We ran DFT (r2SCAN) on amorphous Sn51Al30Ga19 oxide (remark: a learned potential made the glass) and found that its low-frequency dielectric constant is 13.8.
When melt-quenched amorphous Si$_{0.64}$B$_{0.24}$Al$_{0.07}$Zn$_{0.05}$O$_{1.795}$ is calculated with DFT (r2SCAN) (remark: a learned potential made the glass), the low-frequency dielectric constant is 4.12.
When amorphous Al61Mg17P14Si8 oxide is calculated with DFT (r2SCAN) (remark: a learned potential made the glass), the low-frequency dielectric constant is 7.60.
We ran DFT (r2SCAN) on melt-quenched amorphous Zr$_{0.61}$La$_{0.24}$Hf$_{0.15}$O$_x$N$_y$ (N/(N+O) = 0.48) (remark: a learned potential made the glass) and found that its low-frequency dielectric constant is 27.0.
We ran DFT (r2SCAN) on tin indium zirconium oxide glass (In/(Sn+In+Zr) = 0.33, Zr/(Sn+In+Zr) = 0.3) (remark: a learned potential made the glass) and found that its low-frequency dielectric constant is 17.0.
We ran DFT (r2SCAN) on melt-quenched amorphous Hf$_{0.59}$Y$_{0.23}$Zr$_{0.11}$Si$_{0.07}$O$_x$N$_y$ (N/(N+O) = 0.14) (remark: a learned potential made the glass) and found that its low-frequency dielectric constant is 19.3.
When melt-quenched amorphous Ga$_{0.68}$In$_{0.32}$O$_{1.5}$ is calculated with DFT (r2SCAN) (remark: a learned potential made the glass), the low-frequency dielectric constant is 13.6.
When amorphous La75Zr19Al6 oxide is calculated with DFT (r2SCAN) (remark: a learned potential made the glass), the low-frequency dielectric constant is 27.7.
When melt-quenched amorphous Hf$_{0.72}$Al$_{0.28}$O$_x$N$_y$ (N/(N+O) = 0.5) is calculated with DFT (r2SCAN) (remark: a learned potential made the glass), the low-frequency dielectric constant is 21.9.
When melt-quenched amorphous Ge$_{31}$Se$_{60}$Te$_9$ is calculated with DFT (r2SCAN) (remark: a learned potential made the glass), the low-frequency dielectric constant is 9.13.
We ran DFT (r2SCAN) on melt-quenched amorphous Sn$_{0.69}$In$_{0.26}$Zn$_{0.05}$O$_{1.82}$ (remark: a learned potential made the glass) and found that its low-frequency dielectric constant is 14.6.
When melt-quenched amorphous Si$_{0.52}$H$_{0.48}$ (mass density 1.769 g cm⁻³) is calculated with DFT (r2SCAN) (remark: a learned potential made the glass), the low-frequency dielectric constant is 8.28.
We ran DFT (r2SCAN) on melt-quenched amorphous Al$_{0.64}$La$_{0.28}$Nb$_{0.08}$O$_{1.58}$ (remark: a learned potential made the glass) and found that its low-frequency dielectric constant is 13.6.
When melt-quenched amorphous Al$_{0.35}$Hf$_{0.23}$Lu$_{0.23}$Ti$_{0.19}$O$_{1.71}$ is calculated with DFT (r2SCAN) (remark: a learned potential made the glass), the low-frequency dielectric constant is 15.1.
When melt-quenched amorphous Si$_{0.75}$Al$_{0.19}$B$_{0.06}$O$_x$N$_y$ (N/(N+O) = 0.65) is calculated with DFT (r2SCAN) (remark: a learned potential made the glass), the low-frequency dielectric constant is 8.17.
We ran DFT (r2SCAN) on melt-quenched amorphous Al$_{0.43}$Y$_{0.33}$Hf$_{0.24}$O$_{1.62}$ (remark: a learned potential made the glass) and found that its low-frequency dielectric constant is 14.3.